Calculated properties

Calculations on V_O + 2 H near the a-Al<sub>2</sub>O<sub>3</sub>/a-InGa<sub>3</sub>Zn<sub>2</sub>O<sub>8</sub> interface (0.8 Å into the amorphous InGa3Zn2O8 from interface 2) with HSE06 (remark: one site in one model; a lower structure may be missing; an unsure charge correction; not checked against measurements) yield a passivation energy gain relative to 2 free H atoms (positive = bound), for charge +2 both with and without the added atoms of 4.88 eV.
Calculations on V_O + 2 H near the a-Al<sub>2</sub>O<sub>3</sub>/a-InGaZn<sub>4</sub>O<sub>7</sub> interface (0.4 Å into the amorphous Al2O3 from interface 2) with HSE06 (remark: one site in one model; a nearby site is lower; a lower state of another sort isn't counted; includes a wider rearrangement of the stack; an unsure charge correction; a lower structure may be missing; not checked against measurements) yield a passivation energy gain relative to 2 free H atoms (positive = bound), for charge +2 both with and without the added atoms of 4.44 eV.